DFT (r2SCAN) predicts that Ta₄Si₃Ge [C2/m] has an average Ta-site bond length (12 nearest neighbors) of 2.879 angstrom. DFT (r2SCAN) predicts that Al₂CuTa₃ [P2/m] has an average Ta-site bond length (12 nearest neighbors) of 2.826 angstrom.